Simulation summary

r2SCAN on r2SCAN+rVV10 geometries run on clean surface of InGaZnO4 in the amorphous phase, surface In atom (bonded to 4 O, and to Cl of the adsorbate; 1.2 Å below the adsorbate-free surface's top heavy atom) beside intact adsorbed TiCl4, θ = 0.86 nm⁻² (remark: one small patch, and a learned potential made the glass) finished: ground-state partial charge on In from Bader analysis = 1.84 e, final-state partial charge on In from Bader analysis, including the charge of the core hole = 2.27 e